DFT results

[DFT (r2SCAN)] LiMn₂FeO₄ (I4̄2m): maximum on-site magnetic moment = 3.82 μ_B, saturation magnetization = 0.62 T, energy gain of the FM state over the most stable alternative spin configuration = -371 meV per magnetic atom
[DFT (r2SCAN)] CeVB4 (Cmmm): maximum on-site magnetic moment = 0.76 μ_B, saturation magnetization = 0.00 T, unsigned degree of spin polarisation at EF = 0.0 %, energy gain of the FM state over the most stable alternative spin configuration = -25 meV per magnetic atom